Within GGA-PBEsol, a (100)-oriented surface of tetragonal La₂AgSn₂ in P4/mbm, No. 127 (d_slab = 11.4 Å) is found to have a work function of 3.0 eV. A (10-11)-oriented surface of rhombohedral Au₄InGa₂ in R-3m, No. 166 (d_slab = 10.9 Å) was studied in HISS, where its work function equals 4.5 eV.